## monoclinic HfO<sub>2</sub> [P2<sub>1</sub>/c], Hf-site Sn next to Hf-site La, charge 0, spin 1/2, about C1 symmetry, nucleus: Hf with 7 O at 2.00 to 2.34 Å, 2.17 Å from the atom with the most spin
r2SCAN on HSE06 geometries results
Voronoi spin population of the atom: -0.013 electrons